[r2SCAN+U] MnRbF₄ [P2₁/c, no. 14], 300 K: grain-interior phonon thermal conductivity parallel to a at 100 nm grain size = 0.69 W m⁻¹ K⁻¹, lattice thermal conductivity along the b axis within a single 100 nm grain = 1.1 W m⁻¹ K⁻¹, single-grain lattice thermal conductivity κ_l (c axis, 100 nm grain) = 1.2 W m⁻¹ K⁻¹